{"formula": "amorphous Ga-Zn oxide (Ga:Zn = 1:5)", "case": "O atom (bonded to 4 Zn; 2.69 Å from the defect) at an O vacancy with one H 2.1 Å away (charge -1; as H on metal; the missing O was bonded to 1 Ga and 2 Zn; the metals nearest to the vacant site are Ga at 1.4 Å, Zn at 1.7 Å, Zn at 1.7 Å, Zn at 2.9 Å and Ga at 3.2 Å)", "xc": "HSE06 on r2SCAN geometries", "remark": "such values missed their lab check; a learned potential made the glass; metals trap two of the electrons, and in HSE06 such forms are almost never as stable as charge +1; the sign means little, as η is near 1", "¹⁷O quadrupolar coupling constant C_Q [MHz]": -1.81}
{"formula": "hydroxylated (101) face of α-cristobalite SiO2 with 4.9 OH nm⁻² present as single silanols", "case": "band of the torsion of OH bonded to Si (2 modes per cell) at the reacting site after the step O-H* + Hf(OMe)4 → O-Hf(OMe)3* + MeOH, in-plane cell area of 1.6 nm²", "xc": "GGA-PBEsol", "remark": "not checked against measurements; the product may have lower forms; rough, from few k-points", "absolute IR intensity A per cell (E ∥ surface, both directions summed) [km/mol]": 22}